Calculated properties

## InKMg2S4 [I-42m], at the lattice parameters of Mg2AgInS4
DFT-r2SCAN results
static dielectric constant: 6.0

## Mn2RhGe [P4/mmm]
DFT-PBEsol results
lowest optical phonon at the zone centre (negative if imaginary): 159.1 cm⁻¹

## YScO3 (yttrium orthoscandate) [Imma], at a pressure of 15 GPa
DFT-PBEsol results
volume: 11.4 Å³/atom

## laitakarite (Bi4Se3) [R-3m], -4.5% uniaxial strain along [1-100], other dimensions held
rVV10 results
computed band gap: 0.00 eV

## VTi2Si3 [Amm2]
mBEEF results
density of states within about 0.2 eV of the Fermi level: 0.533 states/eV per atom

## CuAu-type copper thiogallate
DFT-PBEsol results
bulk modulus: 88 GPa
observed: CuGaS2 (chalcopyrite, I-42d): bulk modulus = 97 GPa

## LuScO3 [P-6m2]
r²SCAN+D3(BJ) results
remark: without LO-TO splitting
highest zone-center phonon: 714 cm-1

## Cs2SeF2Cl4 [I4/mmm], +2.25% [110] uniaxial strain
DFT-PBEsol results
remark: without LO-TO splitting
highest zone-center phonon: 451 cm-1